| Compound | Case | Functional | Remark | Electron-impact ionization rate coefficient (Maxwellian electrons, kT = 2 eV) [m³/s] | Electron-impact ionization rate coefficient (Maxwellian electrons, kT = 3 eV) [m³/s] | Electron-impact ionization rate coefficient (Maxwellian electrons, kT = 5 eV) [m³/s] | Electron-impact ionization rate coefficient (Maxwellian electrons, kT = 10 eV) [m³/s] |
|---|---|---|---|---|---|---|---|
| gaseous CdF | name: cadmium monofluoride | binary-encounter-Bethe (BEB) theory on G0W0 levels//ωB97X-D3(BJ) | not checked against measurements | 1.8e-16 | 1.3e-15 | 7.5e-15 | 3.8e-14 |
| gaseous TiCl3(SMe) | name: trichloro(methanethiolato)titanium | binary-encounter-Bethe (BEB) theory on G0W0 levels//ωB97X-D3(BJ) | not checked against measurements | 4.3e-16 | 4e-15 | 2.8e-14 | 1.5e-13 |
| gaseous InMe2(iPr-amd) | name: (N,N'-diisopropylacetamidinato)dimethylindium | binary-encounter-Bethe (BEB) theory on Hartree-Fock orbitals with an ωB97M-V threshold | not checked against measurements | 1e-15 | 6.9e-15 | 4.3e-14 | 2.2e-13 |
| gaseous Si(NC4H8) | name: (pyrrolidino)silicon | binary-encounter-Bethe (BEB) theory on G0W0 levels//ωB97X-D3(BJ) | not checked against measurements | 1.3e-15 | 6.8e-15 | 3.2e-14 | 1.4e-13 |
| gaseous InMe(NiPr2) | name: (diisopropylamido)(methyl)indium | binary-encounter-Bethe (BEB) theory on G0W0 levels//ωB97X-D3(BJ) | not checked against measurements | 1.4e-15 | 8.2e-15 | 4.5e-14 | 2.1e-13 |
| gaseous AlCl(NEt2) | name: chloro(diethylamido)aluminium | binary-encounter-Bethe (BEB) theory on G0W0 levels//ωB97X-D3(BJ) | not checked against measurements | 7.4e-16 | 5.2e-15 | 3.1e-14 | 1.5e-13 |
| gaseous GeMe2I | name: iododimethylgermanium | binary-encounter-Bethe (BEB) theory on G0W0 levels//ωB97X-D3(BJ) | not checked against measurements | 9.2e-16 | 6e-15 | 3.2e-14 | 1.4e-13 |
| gaseous NS | name: nitrogen monosulfide | binary-encounter-Bethe (BEB) theory on G0W0 levels//ωB97X-D3(BJ) | not checked against measurements | 1.3e-16 | 1e-15 | 6.5e-15 | 3.4e-14 |
| gaseous Ti(OtBu)3 | name: tris(tert-butoxo)titanium | binary-encounter-Bethe (BEB) theory on G0W0 levels//ωB97X-D3(BJ) | not checked against measurements | 1e-15 | 8.3e-15 | 5.5e-14 | 3e-13 |
| gaseous MoClBr4 | name: tetrabromochloromolybdenum | binary-encounter-Bethe (BEB) theory on G0W0 levels//ωB97X-D3(BJ) | not checked against measurements | 9.3e-16 | 7.4e-15 | 4.5e-14 | 2.1e-13 |
| gaseous Ru(CO)3(N2) | name: tricarbonyl(dinitrogen)ruthenium | binary-encounter-Bethe (BEB) theory on G0W0 levels//ωB97X-D3(BJ) | not checked against measurements | 8.6e-16 | 5e-15 | 2.6e-14 | 1.2e-13 |
| gaseous RhBr3 | name: rhodium tribromide | binary-encounter-Bethe (BEB) theory on G0W0 levels//ωB97X-D3(BJ) | not checked against measurements; a ground state's spin is unsure | 6.9e-16 | 5.4e-15 | 3.2e-14 | 1.5e-13 |
| gaseous Al(iPr)Cl | name: chloro(isopropyl)aluminium | binary-encounter-Bethe (BEB) theory on G0W0 levels//ωB97X-D3(BJ) | not checked against measurements | 6.1e-16 | 4.3e-15 | 2.5e-14 | 1.2e-13 |
| gaseous RhH(chd) | name: (1,3-cyclohexadiene)hydridorhodium | binary-encounter-Bethe (BEB) theory on G0W0 levels//ωB97X-D3(BJ) | not checked against measurements | 1.5e-15 | 8.8e-15 | 4.4e-14 | 1.9e-13 |
| gaseous Hf(OEt)2 | name: diethoxohafnium | binary-encounter-Bethe (BEB) theory on G0W0 levels//ωB97X-D3(BJ) | not checked against measurements | 2.3e-15 | 1e-14 | 4.3e-14 | 1.7e-13 |
| gaseous WO2Cl | name: chlorodioxotungsten | binary-encounter-Bethe (BEB) theory on G0W0 levels//ωB97X-D3(BJ) | not checked against measurements | 1.5e-16 | 1.5e-15 | 1.2e-14 | 6.7e-14 |